Simulation summary

Q: What does RPBE at r²SCAN's lattice give for a nitrogen substitutional in Si (q = 0, C3v)?
A: The average N–Si bond length (3 bonds of the defect N, 64-site supercell, single k-point) is 1.874 angstrom.